First-principles data

Within DFT (r2SCAN), a carbon-for-nitrogen substitution (CN) (next to 6 Al) in YSc2Al3N6 (space group P-3m1) (1/24 substitution) is found to have a net spin magnetic moment per cell of 1 μB and a largest local magnetic moment (spin contribution) of 0.307 μB.